Simulation summary

According to PBEsol, rhombohedral Sr₂SSe (R3m) has an energy relative to the P4/mmm structure of 75.38 meV/atom.
According to PET-MAD-S 1.6 (machine-learned potential), Ta3Ru (Pm-3n) has an energy relative to the P4/mmm structure of 17.13 meV/atom.